Calculated properties

Crystal  Space group  System  Theory  Remark  Result
L12-ordered Fe₃Pt  -  (110) plane strained biaxially by -1.2%  DFT-HSE06  -  lowest optical phonon at the zone centre (negative if imaginary) 98.19 cm⁻¹
BeCd₄Se₅  I4̄, #82  -  MACE-MPA-0 (machine-learned potential)  -  lowest optical phonon at the zone centre (negative if imaginary) 48.45 cm⁻¹
B₅N₂P₂As  I4̄m2, #119  at 7.5 GPa  PET-OMat-S (machine-learned potential)  -  lowest optical phonon at the zone centre (negative if imaginary) 168.8 cm⁻¹
MgNi  P4/mmm  -  DFT (LDA)  -  lowest optical phonon at the zone centre (negative if imaginary) 282.7 cm⁻¹
Ag₂Sb  C2/c, #15  -  SOGGA11  -  lowest optical phonon at the zone centre (negative if imaginary) 28.69 cm⁻¹
GaAl₆P₄As₃  R3m, #160  (112̄0) plane strained biaxially by +1%  DFT-r2SCAN  -  lowest optical phonon at the zone centre (negative if imaginary) 47.45 cm⁻¹
NaO₃  P2₁, #4  -1% strain applied along the [001] axis  DFT-PBEsol  -  lowest optical phonon at the zone centre (negative if imaginary) 64.02 cm⁻¹
Hf2ZrMoSi2  Fmm2  -  DFT-PBEsol  -  lowest optical phonon at the zone centre (negative if imaginary) 112.0 cm⁻¹; electron-phonon coupling constant λ 0.441; electrons' mean free path at 300 K 3.966 nm
Pb3CdSeTe3  Amm2  -  GFN1-xTB (tight binding)  doubtful: it relaxed to a cell whose proportions differ from the given one's by over 8%  lowest optical phonon at the zone centre (negative if imaginary) 26.36 cm⁻¹
LaNiSi2  R-3m  on the lattice of SrNiSi2  HISS  -  lowest optical phonon at the zone centre (negative if imaginary) 120.5 cm⁻¹
Pd₇Cd  Fm3̄m, #225  -1.2% strain applied along the [110] axis  DFT-r2SCAN  -  lowest optical phonon at the zone centre (negative if imaginary) 89.08 cm⁻¹
B₄PAsSb₂  Amm2, #38  (010) plane strained biaxially by -1.5%  DFT-PBEsol  -  lowest optical phonon at the zone centre (negative if imaginary) 94.78 cm⁻¹; mean lattice thermal conductivity at 300 K 181.3 W/(m K); mean lattice thermal conductivity at 300 K with a single isotope of each element 217.2 W/(m K)
Gd2Si2O7  C2/m  -0.75% biaxial strain in the (100) plane  DFT-PBEsol  -  lowest optical phonon at the zone centre (negative if imaginary) 74.29 cm⁻¹
BaYAu₂  P4/mmm, #123  -  DFT-HSE06  -  lowest optical phonon at the zone centre (negative if imaginary) 51.33 cm⁻¹
ScZrV₂Bi₂  I4mm, #107  -  PET-OMAD-S (machine-learned potential)  -  lowest optical phonon at the zone centre (negative if imaginary) -44.47 cm⁻¹
Cd₇S₅Se₂  R3m, #160  -  DFT-r2SCAN  -  lowest optical phonon at the zone centre (negative if imaginary) 20.73 cm⁻¹; mean lattice thermal conductivity at 300 K 6.780 W/(m K); lattice thermal conductivity across the c axis at 300 K 7.098 W/(m K); mean lattice thermal conductivity at 300 K with a single isotope of each element 6.992 W/(m K)